{"compound": "gaseous Ga(CF3)3", "system": "name: tris(trifluoromethyl)gallium", "method": "ωB97X-D3(BJ)", "Ga-C distance (center to ligand) [Å]": 2.017, "C-Ga-C angle [degrees]": 120}
{"compound": "gaseous GaMe(NMe2)⁺", "system": "singlet, cation of: (dimethylamido)(methyl)gallium", "method": "ωB97X-D3(BJ)", "Ga-C distance (center to ligand) [Å]": 1.904, "Ga-N distance [Å]": 1.749, "C-Ga-N angle [degrees]": 180}
{"compound": "gaseous Ga(tBu)3⁻", "system": "doublet, anion of: tris(tert-butyl)gallium", "method": "ωB97X-D3(BJ)", "Ga-C distance (center to ligand) [Å]": 2.084, "C-Ga-C angle [degrees]": 112}
{"compound": "exchange reaction Ga(CH3)3(g) + BCl3(g) → Ga(CH3)2Cl(g) + BCl2CH3(g)", "method": "ωB97X-D3(BJ)", "Ga-C distance (reacting bond in the first reactant) [Å]": 1.97, "Ga-C Mayer bond order (reacting bond in the first reactant)": 1.03, "Hirshfeld charge on the Ga in the first reactant [e]": 0.52, "B-Cl distance (reacting bond in the second reactant) [Å]": 1.74, "B-Cl Mayer bond order (reacting bond in the second reactant)": 1.33, "Hirshfeld charge on the B in the second reactant [e]": 0.16}
{"compound": "the transition state of the gas-phase ligand exchange Ga(CH3)3 + SiH3N(CH3)2 → Ga(N(CH3)2)(CH3)2 + SiH3CH3", "system": "singlet path", "method": "ωB97X-D3(BJ)", "Ga-C distance (breaking bond) [Å]": 2.26, "Ga-C Mayer bond order (breaking bond)": 0.43, "Si-N distance (breaking bond) [Å]": 1.94, "Si-N Mayer bond order (breaking bond)": 0.65, "Ga-N distance (forming bond) [Å]": 1.97, "Ga-N Mayer bond order (forming bond)": 0.59}
{"compound": "gaseous [GaMe2(SH)]2", "method": "PBE0-D3(BJ)", "Ga-C distance (centre to ligand) [Å]": 1.956, "Ga-S distance (centre to ligand) [Å]": 2.420, "intrinsic atomic orbital charge on the central Ga [e]": 0.71, "Bader charge on the central Ga [e]": 1.32, "distance between the two central atoms [Å]": 3.256}
{"compound": "intermediate in the gas-phase ligand-exchange reaction Ga(CH3)3 + Al(C2H5)3 → Ga(C2H5)(CH3)2 + Al(C2H5)2(CH3)", "system": "singlet state, after bond formation but before bond cleavage", "method": "ωB97X-D3(BJ)", "Ga-C distance (bond that the reaction breaks) [Å]": 2.20, "Ga-C Mayer bond order (bond that the reaction breaks)": 0.51, "Al-C distance (bond that the reaction breaks) [Å]": 2.16, "Al-C Mayer bond order (bond that the reaction breaks)": 0.54, "Ga-C distance (bond that the reaction forms) [Å]": 2.17, "Ga-C Mayer bond order (bond that the reaction forms)": 0.51}
{"compound": "gaseous GaEt2Cl", "system": "name: chlorodiethylgallium", "method": "ωB97X-D3(BJ)", "Ga-C distance (center to ligand) [Å]": 1.960, "Ga-Cl distance [Å]": 2.171, "C-Ga-C angle [degrees]": 131, "C-Ga-Cl angle [degrees]": 114}